Crystal	Symmetry	Method	Result
NiCu5Zn4	P4/mmm	r2SCAN	electrons per atom (filled shells, Ni 3d) 9.0; band centre from the Fermi level (filled shells, Ni 3d) -1.54 eV; electrons per atom (filled shells, Cu 3d) 9.8; band centre from the Fermi level (filled shells, Cu 3d) -3.37 eV; electrons per atom (filled shells, Zn 3d) 10; band centre from the Fermi level (filled shells, Zn 3d) -7.76 eV
HfCu4Zn8	I4/mmm	r2SCAN	electrons per atom (filled shells, Hf 5d) 3.8; band centre from the Fermi level (filled shells, Hf 5d) -2.03 eV; electrons per atom (filled shells, Cu 3d) 9.8; band centre from the Fermi level (filled shells, Cu 3d) -3.42 eV; electrons per atom (filled shells, Zn 3d) 10; band centre from the Fermi level (filled shells, Zn 3d) -7.57 eV
Sr4Pd4Sn3	C2/c	r2SCAN	electrons per atom (filled shells, Pd 4d) 9.5; band centre from the Fermi level (filled shells, Pd 4d) -2.98 eV; electrons per atom (filled shells, Sn 5s) 1.6; band centre from the Fermi level (filled shells, Sn 5s) -7.46 eV; electrons per atom (filled shells, Sn 5p) 3.4; band centre from the Fermi level (filled shells, Sn 5p) -2.21 eV
Na3TlTh2Te6	C2/m	r²SCAN+rVV10	electrons per atom (filled shells, Te 5s) 1.7; band centre from the valence band top (filled shells, Te 5s) -10.64 eV; electrons per atom (filled shells, Te 5p) 4.6; band centre from the valence band top (filled shells, Te 5p) -2.19 eV
La4SiPBr2	P2/m	r²SCAN+rVV10	electrons per atom (filled shells, La 5d) 2.1; band centre from the Fermi level (filled shells, La 5d) -2.42 eV; electrons per atom (filled shells, La 4f) 0.2; band centre from the Fermi level (filled shells, La 4f) -2.10 eV; electrons per atom (filled shells, Si 3p) 2.9; band centre from the Fermi level (filled shells, Si 3p) -1.63 eV
LaAg10Zn2	Fmmm	r2SCAN	electrons per atom (filled shells, La 5d) 2.3; band centre from the Fermi level (filled shells, La 5d) -2.44 eV; electrons per atom (filled shells, La 4f) 0.2; band centre from the Fermi level (filled shells, La 4f) -2.10 eV; electrons per atom (filled shells, Ag 4d) 9.9; band centre from the Fermi level (filled shells, Ag 4d) -4.95 eV
KEuZnTe3	Cmcm	r²SCAN+rVV10	electrons per atom (filled shells, K 3p) 6.0; band centre from the Fermi level (filled shells, K 3p) -13.71 eV; electrons per atom (filled shells, Eu 5d) 1.8; electrons per atom (filled shells, Eu 4f) 6.6; band centre from the Fermi level (filled shells, Eu 4f) -0.56 eV; electrons per atom (filled shells, Zn 3d) 10
YTiNbO6	P-31c	r2SCAN	electrons per atom (filled shells, O 2p) 4.9; band centre from the valence band top (filled shells, O 2p) -1.93 eV